Simulation summary

reaction [Ni(H2O)6]²⁺(aq) + F⁻(aq) ⇌ [NiF(H2O)5]⁺(aq) + H2O by ωB97M-V/SMD//B3LYP-D4 with 12 explicit outer waters (remark: this method missed its lab check; the method's mean absolute error on like measurements is 1.8 log units) → log10 of the binding constant at 25 °C 3.8, standard Gibbs energy of reaction at 25 °C -21.7 kJ/mol
ligand substitution reaction [In(H2O)6]³⁺ + C2H3N3 → [In(C2H3N3)(H2O)5]³⁺ + H2O in water, ligand, in any protonation state: 1,2,4-triazole by DLPNO-CCSD(T)/CBS//B3LYP-D4 plus ωB97M-V/SMD solvation with no outer waters (remark: the same calculation in ωB97M-V/SMD missed its lab check; the method's mean absolute error on like measurements is 9.5 log units) → log10 of the binding constant at 25 °C 1.7
reaction [In(H2O)6]³⁺ + F⁻ ⇌ [InF(H2O)5]²⁺ + H2O in aqueous solution by r2SCAN-D4/SMD//B3LYP-D4 with no outer waters (remark: the same calculation in ωB97M-V/SMD missed its lab check; the method's mean absolute error on like measurements is 8.8 log units) → log10 of the binding constant at 25 °C 22.3
the aqueous equilibrium [Au(H2O)2]⁺ + C2H7NO ⇌ [Au(C2H7NO)(H2O)]⁺ + H2O, ligand, in any protonation state: ethanolamine by PBE0-D3(BJ)/SMD//B3LYP-D4 with 12 explicit outer waters (remark: the same calculation in ωB97M-V/SMD missed its lab check; the method's mean absolute error on like measurements is 2.2 log units) → log10 of the binding constant at 25 °C 9.8
ligand substitution [Cd(H2O)7]²⁺ + C2H3N3 ⇄ [Cd(C2H3N3)(H2O)5]²⁺ + 2 H2O in aqueous medium, ligand, in any protonation state: 1,2,4-triazole by LC-ωPBE-D3(BJ)/SMD//B3LYP-D4 with no outer waters (remark: the same calculation in ωB97M-V/SMD missed its lab check; the method's mean absolute error on like measurements is 8.8 log units) → log10 of the binding constant at 25 °C 4.0
[MoF2(H2O)4]⁺ + F⁻ ⇌ [MoF3(H2O)3] + H2O in water by PBE0-D3(BJ)/SMD//B3LYP-D4 with no outer waters (remark: the same calculation in ωB97M-V/SMD missed its lab check; the method's mean absolute error on like measurements is 8.8 log units) → log10 of the binding constant at 25 °C 15.5
the aqueous equilibrium [InCl(H2O)5]²⁺ + Cl⁻ ⇌ [InCl2(H2O)4]⁺ + H2O by PBE0-D3(BJ)/SMD//B3LYP-D4 with 12 explicit outer waters (remark: the same calculation in ωB97M-V/SMD missed its lab check; the method's mean absolute error on like measurements is 2.2 log units) → log10 of the binding constant at 25 °C 5.4
[Cr(H2O)6]³⁺ + C2H2N3⁻ ⇌ [Cr(C2H3N3)(OH)(H2O)4]²⁺ + H2O in water, ligand, in any protonation state: 1,2,4-triazole by ωB97M-V/SMD//B3LYP-D4 with no outer waters (remark: this method missed its lab check; the method's mean absolute error on like measurements is 8.1 log units) → log10 of the binding constant at 25 °C 21.2, standard Gibbs energy of reaction at 25 °C -121.0 kJ/mol
reaction [Cu(H2O)4]⁺ + C5H5N ⇌ [Cu(C5H5N)(H2O)2]⁺ + 2 H2O in water, ligand, in any protonation state: pyridine by r2SCAN-D4/SMD//B3LYP-D4 with 12 explicit outer waters (remark: the same calculation in ωB97M-V/SMD missed its lab check; the method's mean absolute error on like measurements is 1.9 log units) → log10 of the binding constant at 25 °C 6.6
ligand substitution reaction [Ga(H2O)6]³⁺ + C3H4N2 → [Ga(C3H4N2)(H2O)5]³⁺ + H2O in water, ligand, in any protonation state: imidazole by PBE0-D3(BJ)/SMD//B3LYP-D4 with no outer waters (remark: the same calculation in ωB97M-V/SMD missed its lab check; the method's mean absolute error on like measurements is 8.8 log units) → log10 of the binding constant at 25 °C 6.8
[In(H2O)6]³⁺ + C3H6NO2⁻ ⇌ [In(C3H7NO2)(OH)(H2O)4]²⁺ + H2O in water, ligand, in any protonation state: β-alaninate by LC-ωPBE-D3(BJ)/SMD//B3LYP-D4 with no outer waters (remark: the same calculation in ωB97M-V/SMD missed its lab check; the method's mean absolute error on like measurements is 8.8 log units) → log10 of the binding constant at 25 °C 19.9
reaction [Co(H2O)6]²⁺ + C2H2N3⁻ ⇌ [Co(C2H2N3)(H2O)5]⁺ + H2O in aqueous solution, ligand, in any protonation state: 1,2,4-triazole by PBE0-D3(BJ)/SMD//B3LYP-D4 with 12 explicit outer waters (remark: the same calculation in ωB97M-V/SMD missed its lab check; the method's mean absolute error on like measurements is 2.2 log units) → log10 of the binding constant at 25 °C 7.0
reaction [Co(H2O)6]²⁺ + H3SiO4⁻ ⇌ [Co(H3SiO4)(H2O)5]⁺ + H2O in aqueous solution, ligand, in any protonation state: silicate by LC-ωPBE-D3(BJ)/SMD//B3LYP-D4 with no outer waters (remark: the same calculation in ωB97M-V/SMD missed its lab check; the method's mean absolute error on like measurements is 8.8 log units) → log10 of the binding constant at 25 °C 9.6
formation of [Cr(C3H2O4)(H2O)4]⁺ from [Cr(H2O)6]³⁺ and C3H2O4²⁻ in aqueous solution with release of 2 H2O, ligand, in any protonation state: malonate by PBE0-D3(BJ)/SMD//B3LYP-D4 with no outer waters (remark: the same calculation in ωB97M-V/SMD missed its lab check; the method's mean absolute error on like measurements is 8.8 log units) → log10 of the binding constant at 25 °C 28.3
Sc(HO2)2(H2O)4+ + HO2- = Sc(HO2)3(H2O)3 + H2O (aqueous), ligand, in any protonation state: peroxide by DLPNO-CCSD(T)/CBS//B3LYP-D4 plus ωB97M-V/SMD solvation with no outer waters (remark: the same calculation in ωB97M-V/SMD missed its lab check; the method's mean absolute error on like measurements is 9.5 log units) → log10 of the binding constant at 25 °C 11.1
formation of [In(C4H5NO4)(H2O)4]⁺ from [In(H2O)6]³⁺ and C4H5NO4²⁻ in aqueous solution with release of 2 H2O, ligand, in any protonation state: iminodiacetate by r2SCAN-D4/SMD//B3LYP-D4 with 12 explicit outer waters (remark: the same calculation in ωB97M-V/SMD missed its lab check; the method's mean absolute error on like measurements is 1.9 log units; a structure keeps a stray imaginary mode) → log10 of the binding constant at 25 °C 17.8
stepwise complex formation equilibrium [WF6(H2O)] + F⁻ ⇌ [WF7]⁻ + H2O in aqueous medium by ωB97M-V/SMD//B3LYP-D4 with no outer waters (remark: this method missed its lab check; the method's mean absolute error on like measurements is 8.1 log units) → log10 of the binding constant at 25 °C 24.6, standard Gibbs energy of reaction at 25 °C -140.4 kJ/mol
displacement of 2 H2O from aqueous [In(H2O)6]³⁺ by one C5HF6O2⁻ anion to form [In(C5HF6O2)(H2O)4]²⁺, ligand, in any protonation state: hexafluoroacetylacetonate by ωB97M-V/C-PCM//B3LYP-D4 with no outer waters (remark: the same calculation in ωB97M-V/SMD missed its lab check) → log10 of the binding constant at 25 °C 12.8
[Au(H2O)4]³⁺ + C3H3N2⁻ ⇌ [Au(C3H4N2)(OH)(H2O)2]²⁺ + H2O in water, ligand, in any protonation state: pyrazole by PBE0-D3(BJ)/SMD//B3LYP-D4 with 12 explicit outer waters (remark: the same calculation in ωB97M-V/SMD missed its lab check; the method's mean absolute error on like measurements is 2.2 log units) → log10 of the binding constant at 25 °C 25.5
[Co(H2O)6]²⁺ + C3H6NO2⁻ = [Co(C3H6NO2)(H2O)4]⁺ + 2 H2O (aqueous), ligand, in any protonation state: β-alaninate by PBE0-D3(BJ)/SMD//B3LYP-D4 with 12 explicit outer waters (remark: the same calculation in ωB97M-V/SMD missed its lab check; the method's mean absolute error on like measurements is 2.2 log units) → log10 of the binding constant at 25 °C 8.7
reaction [CoCl(H2O)5]²⁺(aq) + Cl⁻(aq) ⇌ [CoCl2(H2O)4]⁺(aq) + H2O by ωB97M-V/SMD//B3LYP-D4 with 12 explicit outer waters (remark: this method missed its lab check; the method's mean absolute error on like measurements is 1.8 log units) → log10 of the binding constant at 25 °C -0.6, standard Gibbs energy of reaction at 25 °C 3.7 kJ/mol
complex formation equilibrium [Fe(H2O)6]³⁺ + C2H6O2 ⇄ [Fe(C2H6O2)(H2O)4]³⁺ + 2 H2O in aqueous medium, ligand, in any protonation state: ethylene glycol by LC-ωPBE-D3(BJ)/SMD//B3LYP-D4 with no outer waters (remark: the same calculation in ωB97M-V/SMD missed its lab check; the method's mean absolute error on like measurements is 8.8 log units) → log10 of the binding constant at 25 °C 1.4
the aqueous equilibrium [Au(H2O)2]⁺ + CH4N2S ⇌ [Au(CH4N2S)(H2O)]⁺ + H2O, ligand, in any protonation state: thiourea by r2SCAN-D4/SMD//B3LYP-D4 with no outer waters (remark: the same calculation in ωB97M-V/SMD missed its lab check; the method's mean absolute error on like measurements is 8.8 log units) → log10 of the binding constant at 25 °C 20.3
stepwise complex formation equilibrium [CeF3(H2O)3] + F⁻ ⇌ [CeF4(H2O)2]⁻ + H2O in aqueous medium by PBE0-D3(BJ)/SMD//B3LYP-D4 with no outer waters (remark: the same calculation in ωB97M-V/SMD missed its lab check; the method's mean absolute error on like measurements is 8.8 log units) → log10 of the binding constant at 25 °C 11.2
the aqueous equilibrium [Fe(H2O)6]³⁺ + C3H4N2 ⇌ [Fe(C3H4N2)(H2O)5]³⁺ + H2O, ligand, in any protonation state: pyrazole by ωB97M-V/SMD//B3LYP-D4 with 12 explicit outer waters (remark: this method missed its lab check; the method's mean absolute error on like measurements is 1.8 log units) → log10 of the binding constant at 25 °C 1.8, standard Gibbs energy of reaction at 25 °C -10.2 kJ/mol
[TiCl3(H2O)3]⁺ + Cl⁻ ⇌ [TiCl4(H2O)2] + H2O in water by LC-ωPBE-D3(BJ)/SMD//B3LYP-D4 with no outer waters (remark: the same calculation in ωB97M-V/SMD missed its lab check; the method's mean absolute error on like measurements is 8.8 log units) → log10 of the binding constant at 25 °C 11.3
the aqueous equilibrium [Bi(NH3)5(H2O)2]³⁺ + NH3 ⇌ [Bi(NH3)6(H2O)]³⁺ + H2O by r2SCAN-D4/SMD//B3LYP-D4 with no outer waters (remark: the same calculation in ωB97M-V/SMD missed its lab check; the method's mean absolute error on like measurements is 8.8 log units) → log10 of the binding constant at 25 °C 1.5
displacement of 2 H2O from aqueous [La(H2O)9]³⁺ by one NO3⁻ anion to form [La(NO3)(H2O)7]²⁺, ligand, in any protonation state: nitrate by ωB97M-V/SMD//B3LYP-D4 with 12 explicit outer waters (remark: this method missed its lab check; the method's mean absolute error on like measurements is 1.8 log units) → log10 of the binding constant at 25 °C 1.8, standard Gibbs energy of reaction at 25 °C -10.4 kJ/mol
ligand exchange reaction [Ni(NH3)(H2O)5]²⁺ + NH3 → [Ni(NH3)2(H2O)4]²⁺ + H2O in water by PBE0-D3(BJ)/SMD//B3LYP-D4 with 12 explicit outer waters (remark: the same calculation in ωB97M-V/SMD missed its lab check; the method's mean absolute error on like measurements is 2.2 log units) → log10 of the binding constant at 25 °C 4.5
reaction [Cu(H2O)4]⁺ + C4H13N3 ⇌ [Cu(C4H13N3)(H2O)]⁺ + 3 H2O in water, ligand, in any protonation state: diethylenetriamine by DLPNO-CCSD(T)/CBS//B3LYP-D4 plus ωB97M-V/SMD solvation with no outer waters (remark: the same calculation in ωB97M-V/SMD missed its lab check; the method's mean absolute error on like measurements is 9.5 log units) → log10 of the binding constant at 25 °C 18.8
SO3²⁻ coordination to aqueous [Cu(H2O)4]⁺ forming [Cu(SO3)(H2O)2]⁻ with loss of 2 H2O, ligand, in any protonation state: sulfite by ωB97M-V/SMD//B3LYP-D4 with 12 explicit outer waters (remark: this method missed its lab check; the method's mean absolute error on like measurements is 1.8 log units) → log10 of the binding constant at 25 °C 5.4, standard Gibbs energy of reaction at 25 °C -30.8 kJ/mol
the aqueous equilibrium [Ru(H2O)6]³⁺ + H2PO4⁻ ⇌ [Ru(H2PO4)(H2O)5]²⁺ + H2O, ligand, in any protonation state: phosphate by PBE0-D3(BJ)/SMD//B3LYP-D4 with 12 explicit outer waters (remark: the same calculation in ωB97M-V/SMD missed its lab check; the method's mean absolute error on like measurements is 2.2 log units) → log10 of the binding constant at 25 °C 3.5